* AgCuY2 (space group Amm2, orthorhombic): r²SCAN colour CIELAB (L*) 81, colour CIELAB (a*) 3, colour CIELAB (b*) 14, colour CIELAB (C*) 15
* Mn3Ni3As2P (space group P-62m): r²SCAN net moment 0.00 μB/atom